1. OH-terminated α-cristobalite SiO₂(101), 4.9 single SiOH/nm², reaction O-Ni(C5H5)* + H2O → O-Ni(OH)* + CpH (co-reactant's ligand exchange; following O-H* + NiCp2 → O-Ni(C5H5)* + CpH; the grafted Ni is bonded to one O of the surface), periodic surface cell, 1.63 nm²: transition-state theory on ωB97M-V//r²SCAN+rVV10 (remark: r2SCAN+rVV10 missed its lab check on barriers; a higher saddle may lie on the way) common logarithm of the barrier-crossing frequency per free site, in s⁻¹, from the gas at 1 Torr and 100 °C -5.7, common logarithm of the barrier-crossing frequency per free site, in s⁻¹, from the gas at 1 Torr and 200 °C -4.1, common logarithm of the barrier-crossing frequency per free site, in s⁻¹, from the gas at 1 Torr and 300 °C -3.1, common logarithm of the barrier-crossing frequency per free site, in s⁻¹, from the gas at 1 Torr and 400 °C -2.3, lg(k/s⁻¹), adsorbed state → TS, at 100 °C -4.9, lg(k/s⁻¹), adsorbed state → TS, at 200 °C -1.1
2. hydrogen-terminated germanium (111) with one Ge-H bond per top-layer atom, etch step (*Ge)GeBr3 + HCl(g) → *GeH + GeBr3Cl(g) (HCl breaking the last Ge-Ge back bond), supercell cross-section 1.25 nm²: transition-state theory on rev-vdW-DF2//r²SCAN+rVV10 (remark: r2SCAN+rVV10 missed its lab check on barriers; a barrierless path may exist) log10 of the elementary-step rate per free surface site in s⁻¹ from the gas at p = 1 Torr and T = 25 °C -28.2, log10 of the elementary-step rate per free surface site in s⁻¹ from the gas at p = 1 Torr and T = 250 °C -14.8, log10 of the elementary-step rate per free surface site in s⁻¹ from the gas at p = 1 Torr and T = 600 °C -7.6, log₁₀[k(25 °C)/s⁻¹] for reaction from the adsorbed complex -22.9, log₁₀[k(250 °C)/s⁻¹] for reaction from the adsorbed complex -8.1
3. (0001)-oriented beta-Si₃N₄ with surface concentrations of 6.0 NH₂/nm2 and 6.0 NH/nm2, reaction N-InMe(NH2)* + NH3 → N-In(NH2)2* + CH4 (co-reactant's ligand exchange; following N-H* + InMe3 → N-InMe2* + CH4 and then N-InMe2* + NH3 → N-InMe(NH2)* + CH4; the grafted In is bonded to one N and two NH2 of the surface), slab area 1.50 nm² per cell: transition-state theory on HSE06-D3(BJ)//r²SCAN+rVV10 (remark: r2SCAN+rVV10 missed its lab check on barriers) common logarithm of the reaction rate in s⁻¹ per open site under 1 Torr of reactant gas at 100 °C -13.4, common logarithm of the reaction rate in s⁻¹ per open site under 1 Torr of reactant gas at 200 °C -10.1, common logarithm of the reaction rate in s⁻¹ per open site under 1 Torr of reactant gas at 300 °C -7.9, common logarithm of the reaction rate in s⁻¹ per open site under 1 Torr of reactant gas at 400 °C -6.3, log10(kf/s⁻¹) at 100 °C starting from the adsorbed pre-reaction complex -7.9, log10(kf/s⁻¹) at 200 °C starting from the adsorbed pre-reaction complex -3.6